[r2SCAN] BaIn2 (space group P6/mmm): magnetic moment per atom = 0.00 μ_B/atom